With B3LYP-D4/C-PCM, we obtain for the first transition state in the aqueous cleavage of the Si-F bond of Si(SiH3)3-F (a cluster model of silicon after a halogen's etch) by HO2⁻ (keeping its O-O bond) (3 further explicit waters, etchant at 1 mol/L, associative path; at this point: Si-O forms) a Si-F bond distance (bond to the leaving group) of 1.671 angstrom, an absolute value of the imaginary frequency of 36 cm^-1, an interatomic distance r(Si-O) for the developing bond of 3.161 angstrom and an angle of the bond being formed to the leaving-group bond of 149 degrees.

With ωB97X-D3(BJ), we obtain for the transition state of the gas-phase ligand exchange WF6 + Si2H6 → WHF5 + SiH3SiH2F (singlet path) a Si···F separation in the nascent bond of 1.93 angstrom and a MBO of the forming Si–F bond of 0.46.

Calculations on the TS for the gas-phase reaction of MoOF₄ with Si(OCH₃)(OSiH₃)₃ to give MoO(CH₃O)F₃ and SiF(OSiH₃)₃ (singlet path; second reactant: a molecular model of a methoxy group; surface modeled: silica) with ωB97X-D3(BJ) yield a Si···F separation in the nascent bond of 1.82 angstrom and a MBO of the forming Si–F bond of 0.58.

With B3LYP-D4/C-PCM, we obtain for the second transition state in the aqueous cleavage of the Si-F bond of Si(SiH3)3-F (a cluster model of silicon after a halogen's etch) by NH3 (3 further explicit waters, etchant at 1 mol/L, associative path; at this point: Si-F breaks) a Si-F bond distance (bond to the leaving group) of 2.227 angstrom and an absolute value of the imaginary frequency of 110 cm^-1.

With ωB97X-D3(BJ), we obtain for gaseous SiFClBr2⁺ (doublet, cation of: dibromochlorofluorosilane) a Si–F separation of 1.554 angstrom, a Si–Cl separation of 1.957 angstrom, a distance between the central Si atom and a coordinating Br atom of 2.220 angstrom, an angle between two Si–Br bonds of 82 degrees, a bond angle ∠(Br–Si–Cl) of 116 degrees and a bond angle ∠(Br–Si–F) of 111 degrees.

Calculations on the transition state of the gas-phase reaction MoF6 + cyclo[CH2SiH2CH2SiH2] → Mo(CH2SiH2CH2SiH2F)F5 (singlet path; second reactant: a molecular model of a carbosilane ring of two Si; surface modeled: a low-k organosilicate) with ωB97X-D3(BJ) yield a Si···F separation in the nascent bond of 2.10 angstrom and a MBO of the forming Si–F bond of 0.31.

With ωB97X-D3(BJ), we obtain for gaseous SiF(NMe2)⁺ (doublet, cation of: (dimethylamido)fluorosilicon) a Si–F separation of 1.560 angstrom, a Si–N separation of 1.635 angstrom and a bond angle ∠(F–Si–N) of 120 degrees.

With ωB97X-D3(BJ), we obtain for the transition structure for formation of WClF₅ and SiCl₃F via gas-phase ligand exchange of WF₆ with SiCl₄ (reaction path with spin multiplicity 1) a Si···F separation in the nascent bond of 1.77 angstrom and a MBO of the forming Si–F bond of 0.68.

Calculations on gaseous SiF3(OH)⁺ (doublet, cation of: trifluoro(hydroxy)silane) with ωB97X-D3(BJ) yield a distance between the central Si atom and a coordinating F atom of 1.542 angstrom, a Si–O separation of 1.839 angstrom, a narrowest F–Si–F angle of 116 degrees, a largest F–Si–F bond angle of 117 degrees, a smallest fluorine–silicon–oxygen angle of 97 degrees and a widest F–Si–O angle of 103 degrees.

Calculations on the transition state of the gas-phase silylation MoO2F2 + Si2H6 → MoO2(SiH3)F + SiH3F (singlet path) with ωB97X-D3(BJ) yield a Si···F separation in the nascent bond of 1.90 angstrom and a MBO of the forming Si–F bond of 0.52.

Calculations on gaseous SiF2Cl2⁻ (doublet, anion of: dichlorodifluorosilane) with ωB97X-D3(BJ) yield a distance between the central Si atom and a coordinating F atom of 1.624 angstrom, a distance between the central Si atom and a coordinating Cl atom of 2.256 angstrom, an angle between two Si–Cl bonds of 161 degrees, a bond angle ∠(Cl–Si–F) of 96 degrees and an angle between two Si–F bonds of 104 degrees.

Calculations on the intermediate in the aqueous cleavage of the Si-F bond of Si(OH)2F-F by water (helped by HF) (3 further explicit waters, etchant at 1 mol/L, associative path; at this point: adduct) with B3LYP-D4/C-PCM yield a Si-F bond distance (bond to the leaving group) of 1.689 angstrom.

With B3LYP-D4/C-PCM, we obtain for the second transition state in the aqueous cleavage of the Si-F bond of Si(OSiH3)(OH)2-F (a cluster model of fluorinated SiO2) by OH⁻ (3 further explicit waters, etchant at 1 mol/L, associative path; at this point: Si-F breaks) a Si-F bond distance (bond to the leaving group) of 2.180 angstrom and an absolute value of the imaginary frequency of 148 cm^-1.